First-principles data

a-Si3N4 with an areal density of 4.3 per nm² for NH2 and 4.3 per nm² for NH, reaction N-H* + MoO2Cl2 → N-MoO2Cl* + HCl at a full inhibitor layer of 1,2-ethanedithiol (bound by ethanedithiol + NH2* → C2H5S2* + NH3; 3.4 per nm²), less one molecule per cell,, cell footprint 1.16 nm², gas pressure set to 10 Pa by transition-state theory on optB88-vdW//r²SCAN+rVV10 (remark: not checked against measurements; an unconfirmed saddle; its edge-sharing tetrahedra may be unusually reactive; one patch of a glass that a learned potential made; the reference layer relaxed to a lower form; the slab has a lower form; with estimated vibrations) => log10 of the net rate per site in s⁻¹, ignoring competing reactions (250 °C) -2.7, log10 of the net rate per site in s⁻¹, ignoring competing reactions (400 °C) -2.5, log10 of the net rate per site in s⁻¹, ignoring competing reactions (550 °C) -2.3
zinc-blende boron arsenide, carbon atom occupying a boron lattice site, uncharged, spin moment 1 μ_B per defect, 1e20 defects per cm³ by HSE06 (partly with r²SCAN force constants) + T-matrix and Boltzmann transport (remark: the same calculation in r2SCAN missed its lab check; leaves out scattering by the defect's spin or reorientation; rough, as its electronic state depends on the k-points; the force constants are rough) => lattice thermal conductivity at 300 K (free paths limited by boundaries to 20 nm) 21.6 W/(m K), lattice thermal conductivity at 300 K (free paths limited by boundaries to 100 nm) 68.0 W/(m K), lattice thermal conductivity at 300 K (free paths limited by boundaries to 1000 nm) 160 W/(m K)
reaction cyclo[CH2CH2CH2CH2CH2CH2]* → cyclo[CH2CH2CH2CH2CH2CH]* + H* on Al-terminated γ-TiAl(110) by rev-vdW-DF2 (remark: not checked against measurements) => reaction energy (each species adsorbed separately) 0.22 eV
entrance-channel complex of the gas-phase MoCl5 + HOSiH2OSiH2OH → Mo(OSiH2OSiH2OH)Cl4 + HCl reaction, doublet; path: proton relay through the neighboring OH; second reactant: a molecular model of a pair of neighbouring silanols; surface modeled: silica by ωB97X-D3(BJ) => entropy at 298 K and 1 bar relative to the separated reactants -187.8 J/(mol K), total Hirshfeld charge on the first reactant's atoms -0.14 e, net spin population on the first reactant's atoms 1.00
aqueous [Ti(C6H4NO2)(OH)3(H2O)], distorted octahedral, singlet, ligand bound by 1 carboxyl O and 1 ring N; ligand, in any protonation state: picolinate by B3LYP-D4/C-PCM with no outer waters => O-H bond length of the most positive H 0.971 Å, zero-point energy 409.6 kJ/mol, coordination number of Ti 6
bare a-InGaZnO4, surface Zn atom (bonded to 3 O, and to 2 F of the adsorbate; 3.1 Å below the adsorbate-free surface's top heavy atom) beside reacted F2 (split into F (on Ga and Zn) and F (on Zn)), surface concentration Γ = 0.86 nm⁻² by r²SCAN+rVV10 (remark: one small patch, and a learned potential made the glass; other products may be lower) => shortest bond length Zn-O 1.97 Å, longest bond length Zn-O 2.18 Å, shortest bond length Zn-F (to the adsorbate) 2.05 Å, longest bond length Zn-F (to the adsorbate) 2.10 Å
amorphous Al2O3 surface with F at an areal density of 7.2 atoms/nm², F atom (bonded to Si, and to Al of the surface; F-Si 1.81 Å, F-surface Al 1.76 Å; one of 2 alike) of intact adsorbed SiF4, surface concentration Γ = 0.90 nm⁻² by r²SCAN ΔSCF on r²SCAN+rVV10 geometries (remark: not checked against measurements; one small patch, and a learned potential made the glass; the surface is metastable, as it has a lower form; at best metastable, as a reacted form is lower; a bond of the surface opens) => core-level F 1s binding-energy shift (relative to F bonded to Si in gaseous SiF4) -0.45 eV, initial-state part of the F 1s shift (relative to F bonded to Si in gaseous SiF4) 1.00 eV, final-state (screening) part of the F 1s shift (relative to F bonded to Si in gaseous SiF4) -1.45 eV
monoclinic (P21/c) ZrO2 with Nb on 12.5% of the cation sites and compensating vacancies on 3.12% of the cation sites, stress-free, one quasi-random Zr27Nb4O64 cell by r²SCAN+rVV10 => monoclinic angle 99.1 degrees, volume per cation site 34.58 Å³